compound  theory  electron barrier from the first layer into the second [eV]  hole barrier from the first layer into the second [eV]  computed first layer's gap [eV]  computed second layer's gap [eV]
AlAsP (P content 68.75%)/AlP heterostructure on a (001) AlAs$_{0.3125}$P$_{0.6875}$ substrate  HSE06 + spin-orbit coupling  -0.137  0.170  2.09  2.13